First-principles data

Calculations on cubic Na3Sb [Fm-3m] with revM06 yield a calculated band gap Eg of 2.68 eV. In experiments on Na3Sb (hexagonal, Na3As type, P63/mmc), the band gap is 1.1 eV (n-type).
With PBEsol+SOC, we obtain for Ge5 Pb3 [Amm2, No. 38] (lattice parameters set to Sn3Ge5 values) a calculated band gap Eg of 0.00 eV.
Calculations on YAlSn [P-6m2] (on the lattice of LaAlSn) with HSE06 hybrid DFT yield a calculated band gap Eg of 0.00 eV.
With r²SCAN+D3(BJ), we obtain for S5 Se1 Sn2 V1 [P3m1, No. 156] a calculated band gap Eg of 0.00 eV.
With vdW-DF-cx, we obtain for Ba1 Te1 [Pm-3m, No. 221] ((001) biaxial strain, ε∥ = -1.5%, ε⊥ = 0) a calculated band gap Eg of 0.68 eV.
Calculations on BaHfSe3 [P-1] with HSE06 hybrid DFT yield a calculated band gap Eg of 0.91 eV.
With DFT (PBEsol), we obtain for F6 Mn1 Zn1 [R-3, No. 148] a calculated band gap Eg of 2.02 eV.
With r²SCAN+rVV10, we obtain for Au2 Ga2 Sn1 [P-3m1, No. 164] a calculated band gap Eg of 0.00 eV.
With r2SCAN meta-GGA, we obtain for Cs1 K1 Rb2 Te2 [P-3m1, No. 164] a calculated band gap Eg of 2.11 eV.
With r²SCAN+rVV10, we obtain for Sc2O2Se [P-3m1] a calculated band gap Eg of 1.41 eV.
With HSE06 hybrid DFT, we obtain for ScCoIr2B2 [Cccm] (+2% biaxial strain in the (010) plane, other dimensions held) a calculated band gap Eg of 0.00 eV.
With TASK, we obtain for Cd1 Ge1 In2 N4 [I-42m, No. 121] a calculated band gap Eg of 0.90 eV.